[DFT-HSE06] Ge₃MgRh₄Sr₂ (space group No. 115), neutral Ge vacancy (VGe) (5-fold site), 30-atom host supercell: density of states N(E) averaged over approximately EF ± 0.4 eV = 0.318 states/eV per atom
[rVV10] Ta2Se (space group P4/nmm): density of states N(E) averaged over approximately EF ± 0.4 eV = 0.634 states/eV per atom